At the M06-SX level, MgGa2Te4 [P-42m, #111] shows a computed smallest direct gap of 1.622 eV. According to LDA, VSn3 [I4/mmm, #139] (remark: doubtful: it includes the strain energy of another functional's geometry) has a ΔEf of 0.43 eV/atom. According to r2SCAN+D3(BJ)-ATM, NaCu4P3 [R-3m, #166] has a cell volume per atom of 15.6 A^3/atom. According to GAM, ordered In0.25Ga0.75P0.25Sb0.75 [P3m1, #156] (+1% uniaxial strain along [0001]) has a lowest ω_opt(Γ) (< 0 if imaginary) of 34.45 1/cm. At the HSEsol level, CSi3 [Pmmn, #59] shows a computed bandgap energy of 0.00 eV. According to PBEsol, NiAl5 [I4/mcm, #140] has a ΔEf of -0.25 eV/atom. At the BLYP level, Mg2CdZnO4 [P-4m2] (+1% uniaxial strain along [001]) shows a cell volume per atom of 13.7 A^3/atom. At the MS2 level, Hf2V3Pt [R-3m, #166] shows a computed bandgap energy of 0.00 eV.